Q: What does r2SCAN + Landauer transport give for the H-doped Σ9 (114)[1-10] symmetric tilt grain boundary in bcc W (interstitial site, solute coverage 1.17 atoms/nm²) (remark: this method missed its lab check on pure metals' clean boundaries; may not be converged)?
A: The specific resistance added to the clean boundary's is -0.020 fΩ m², the specific resistance is 1.30 fΩ m², the mean electron reflection probability is 53.1 % and the Landauer conductance per area is 0.4075 ×10¹⁵ S/m².

Q: What does r2SCAN + Landauer transport give for Ru impurity at the fcc Cu Σ9 (114)[1-10] symmetric tilt GB (substitutional at Cu site, 0.92 solute atoms/nm²) (remark: this method missed its lab check on pure metals' clean boundaries; a lower structure may exist; may not be converged)?
A: The specific resistance added to the clean boundary's is 0.13 fΩ m², the specific resistance is 0.248 fΩ m², the mean electron reflection probability is 21.9 % and the Landauer conductance per area is 0.8844 ×10¹⁵ S/m².

Task: estimate the PBEsol + Landauer transport result for H impurity at the fcc Ir Σ9 (221)[1-10] symmetric tilt GB (interstitial site, solute coverage 4.51 atoms/nm²) (remark: the same calculation in r2SCAN missed its lab check on pure metals' clean boundaries; may not be converged).
Answer: specific resistance added to the clean boundary's 0.053 fΩ m², specific resistance 0.663 fΩ m², mean electron reflection probability 56.7 % and Landauer conductance per area 0.8549 ×10¹⁵ S/m²

Task: estimate the LAK + Landauer transport result for Ag at the symmetric (10-13)[1-210] tilt GB in Ru (hcp) (substitutional at Ru site, 4.5 solute atoms/nm²) (remark: the same calculation in r2SCAN missed its lab check on pure metals' clean boundaries; may not be converged).
Answer: specific resistance added to the clean boundary's 0.206 fΩ m², specific resistance 0.525 fΩ m², mean electron reflection probability 48.1 % and Landauer conductance per area 0.9168 ×10¹⁵ S/m²

Q: What does LAK + Landauer transport give for silver at a Σ3 (112)[1-10] symmetrical tilt grain boundary in face-centered cubic rhodium (substitutional at Rh site, 1.41 solute atoms/nm²) (remark: the same calculation in r2SCAN missed its lab check on pure metals' clean boundaries; may not be converged)?
A: The specific resistance added to the clean boundary's is 0.025 fΩ m², the specific resistance is 0.372 fΩ m², the mean electron reflection probability is 46.5 % and the Landauer conductance per area is 1.249 ×10¹⁵ S/m².

Task: estimate the r2SCAN + Landauer transport result for Ru substituting for Cu at the Σ5 (310)[001] symmetric tilt grain boundary in θ-CuAl2 (1.1 solute atoms per nm²) (remark: this method missed its lab check on pure metals' clean boundaries; may include another fault beside the boundary; the solute hardly binds there; the solute's site lies off the boundary plane; may not be converged).
Answer: specific resistance added to the clean boundary's 0.093 fΩ m², specific resistance 0.596 fΩ m², mean electron reflection probability 35.5 % and Landauer conductance per area 0.5966 ×10¹⁵ S/m²

Task: estimate the r2SCAN + Landauer transport result for the bcc Mo Σ3(110) twist GB with Zn solute (substitutional at Mo site, 4.75 solute atoms/nm²) (remark: this method missed its lab check on pure metals' clean boundaries; may not be converged).
Answer: specific resistance added to the clean boundary's 0.309 fΩ m², specific resistance 1.07 fΩ m², mean electron reflection probability 55.3 % and Landauer conductance per area 0.5173 ×10¹⁵ S/m²